Bi2Te3-type diindium tritelluride, +2.4% uniaxial strain along [0001], other dimensions held / r²SCAN+D3(BJ) / N(E) within ~0.2 eV of EF: 0.265 states/eV per atom / ΔE vs. the undeformed cell: 1.607 meV atom⁻¹ / uniaxial stress σ (positive in tension): 0.661 GPa
Ta-Mo-Pt compound TaMoPt4 (Pmmm, #47) / DFT-LDA / N(E) within ~0.2 eV of EF: 0.588 states/eV per atom
zirconium niobium carbide (Zr2Nb4C3) (P-3m1, #164), on the lattice of Ti2Nb4C3 / GGA-PBEsol / N(E) within ~0.2 eV of EF: 0.679 states/eV per atom
Ag-Sn compound Ag5Sn (R32, #155) / HSE12 / N(E) within ~0.2 eV of EF: 0.235 states/eV per atom
strontium gold indium germanide (SrAuIn2Ge) (I4mm, #107), +1% uniaxial strain along [110], other dimensions held / rVV10 / N(E) within ~0.2 eV of EF: 0.295 states/eV per atom / ΔE vs. the undeformed cell: 0.527 meV atom⁻¹ / uniaxial stress σ (positive in tension): 0.739 GPa
PtNi2Al (I-4m2) / rMS-RPBEl / N(E) within ~0.2 eV of EF: 0.951 states/eV per atom / average vF: 2.615 10⁵ m/s / spin polarization around the Fermi energy: -66.06 % / largest local spin magnetic moment μ_spin: 0.555 μ_B
Ru2GeGa (P4/mmm, #123) / optB86b-vdW / N(E) within ~0.2 eV of EF: 0.581 states/eV per atom / average vF: 4.648 10⁵ m/s
Li2SnSTe2 (P3m1, #156) / rev-vdW-DF2 / N(E) within ~0.2 eV of EF: 0.549 states/eV per atom
Pt3Se4Te2 (P3m1, #156), at 2 GPa / rVV10 / N(E) within ~0.2 eV of EF: 0.349 states/eV per atom
Sc-Hf-Al compound ScHfAl (P4/nmm, #129), on the lattice of ScHfSn / HSEsol+SOC / N(E) within ~0.2 eV of EF: 0.690 states/eV per atom
Hf-Ta-Rh compound HfTa3Rh4 (Cm, #8) / vdW-DF3-opt2 / N(E) within ~0.2 eV of EF: 0.778 states/eV per atom
La-Zn-Al compound LaZnAl3 (I-4m2, #119) / BEEF-vdW / N(E) within ~0.2 eV of EF: 0.311 states/eV per atom
tungsten dioxide (Fm-3m, #225), at 10 GPa / MS2 / N(E) within ~0.2 eV of EF: 1.436 states/eV per atom / average vF: 2.059 10⁵ m/s
Zr2O (P-3m1) / HSE / N(E) within ~0.2 eV of EF: 0.237 states/eV per atom / average vF: 6.892 10⁵ m/s
ordered Ta0.5Nb0.5W (Pm, #6), on the lattice of TaW2Mo / HSE12s / N(E) within ~0.2 eV of EF: 0.635 states/eV per atom / average vF: 6.023 10⁵ m/s
Sr2ZnGa3 (Pmm2) / GGA-PBEsol (remark: doubtful: it relaxed to a cell whose proportions differ from the given one's by over 8%) / N(E) within ~0.2 eV of EF: 0.646 states/eV per atom / orientationally averaged unscreened plasma frequency: 4.194 eV / orientationally averaged ρλ figure of merit: 16.01 10⁻¹⁶ Ω m²